COOH on O-precovered Ru(0001) (5.9 O/nm²), surface cell area 1.02 nm²
functional: rev-vdW-DF2
closest O(ads)–Ru(surf) contact: 2.13 Å
closest C(ads)–Ru(surf) contact: 2.08 Å
longest intra-adsorbate O-C bond length: 1.32 Å
internal O-H bond length of the adsorbate: 0.99 Å